DFT results

| Formula | Symmetry | Case | Theory | Remark | Result |
|---|---|---|---|---|---|
| ZrSnTe2S2 | - | 2D sheet | MS-B86bl | doubtful: it includes the strain energy of another functional's geometry | mixing enthalpy ΔH_mix with respect to ZrSnTe4 and ZrSnS4 in the same 2D structure 56.62 meV atom⁻¹ |
| MoSeTe | P6_3mc, #186 | neutral Mo-site vacancy (VMo), 24-atom simulation cell | r2SCAN+rVV10 | - | average nearest-neighbor outward relaxation at the defect site -0.049 Å; maximum host-atom displacement 0.135 Å |
| ZrTi3C2S2 | P3m1, #156 | - | PBEsol | - | V/N 13 A^3/atom |
| Pt2CuAl | P4/mmm, #123 | Ni-on-Al substitution (NiAl), 1 out of 8 | PET-OMat-S (machine-learned potential) | - | ΔE_sub 2.2 eV |
| Li2Al2SeS3 | C2, #5 | - | HSE06 | - | mean S–neighbor distance (4 nearest neighbors) 2.354 Å; mean Se–neighbor distance (4 nearest neighbors) 2.457 Å |
| SrCa5Pt3Li3 | Cm, #8 | - | r2SCAN | - | theoretical band-gap energy 0.0 eV |
| Co3Zn | P-6m2, #187 | - | HSE06 | doubtful: the cells may be in different spin or electronic states, so their differences needn't come from the stated change | near-Fermi-level density of states (DOS, window half-width ≈ 0.2 eV) 0.403 states/eV per atom; spin polarisation of the electronic states near the Fermi level -43.39 %; largest on-site spin moment 2.103 μ_B |
| Au6CuSn12 | R-3 | (0001) surface, 7.6 Å film | r2SCAN+rVV10 | - | vacuum work function 4.4 eV |
| MgSO4 | I41/amd | (110) surface, 7.0 Å film | r2SCAN | - | surface energy per unit area 0.6 J/m2 |
| CaMgLa2 | P4/mmm, #123 | - | rMS-RPBEl | - | near-Fermi-level density of states (DOS, window half-width ≈ 0.4 eV) 1.168 states/eV per atom |
| MgY6Ru5 | C2/m | Ag substituting for Ru (site 3 of 3), 1 in 10 | HSE06 | doubtful: it includes the strain energy of another functional's geometry | ΔE_sub 0.0 eV |
| Hf3Sn2S2Se8 | P-3m1, #164 | neutral Se-site vacancy (VSe) (site 4 of 4), 45-atom supercell, elemental reference states | PET-OMat-S+D3(BJ) (machine-learned potential) | - | energy of formation 3.3 eV |